First-principles data

- Si₂GeSn (Ama2), neutral Sn vacancy, pure-element reservoirs, 32-atom supercell: PET-OMat-S (machine-learned potential) defect formation energy 0.13 eV
- SnTe (P-3m1), neutral Sn vacancy, 36-atom host supercell, Te-rich regime: PET-MAD-S 1.6 (machine-learned potential) defect formation energy -0.39 eV
- LaCu₂O₄ (I4₁/a), neutral Cu vacancy, pure-element reservoirs, 28-atom supercell: MACE-MPA-0 (machine-learned potential) defect formation energy 2.56 eV
- HfSnGe₂O₈ (Imm2), neutral interstitial H, pure-element reservoirs, 36-atom supercell: SevenNet-0 (machine-learned potential) defect formation energy 0.24 eV